With N12, we obtain for indium gallium zinc oxide (ZnInGaO4) (Imma, no. 74) (remark: doubtful: it includes the strain energy of another functional's geometry) a formation enthalpy of -1.66 eV/atom.
With DFT-PBEsol, we obtain for Hg3ZnSe2Te2 (Pmm2, no. 25) a frequency of the lowest Γ-point optical mode (negative values denote imaginary frequencies) of 18.94 1/cm.
Calculations on a freestanding sheet of zirconium(IV) sulfide (ZrS2) (lattice fixed to that of SnS2) with DFT-r2SCAN yield a frequency of the lowest Γ-point optical mode (negative values denote imaginary frequencies) of 160.6 1/cm.
Calculations on HT-TiPtGe (Pnma, no. 62) with DFT-PBEsol yield a cell volume per atom of 15.3 Å³ per atom.
Calculations on BaZn2Bi2 (I4/mmm, no. 139) with MACE-MPA-0 (machine-learned potential) yield a cell volume per atom of 29.1 Å³ per atom.
With DFT-r2SCAN, we obtain for V4AuAlSi2 (P-6m2, no. 187) a formation enthalpy of 0.10 eV/atom.
Calculations on Pd8Sn3 (C2/m, no. 12) with DFT-PBEsol yield a formation enthalpy of -0.51 eV/atom.
With MACE-MPA-0 (machine-learned potential), we obtain for CoPtNi2Si4 (I4mm, no. 107) (+2.4% biaxial strain parallel to (001)) a cell volume per atom of 12.6 Å³ per atom.
Calculations on WNi7 (P-6m2, no. 187) with DFT (LDA) yield a cell volume per atom of 10.6 Å³ per atom.
Calculations on magnesium pyroarsenate (Mg2As2O7) (P-1, no. 2) (lattice fixed to that of Mg2V2O7) with DFT-HSE06 yield a theoretical band gap of 4.90 eV.
With DFT-PBEsol, we obtain for In3AlO6 (Cmc2_1, no. 36) a theoretical band gap of 0.62 eV.
Calculations on CdBi2S4 (R-3m, no. 166) (ε_[1-100] = +0.75%, uniaxial) with HSE06+D3 yield an average electron effective mass of 0.24 m_e.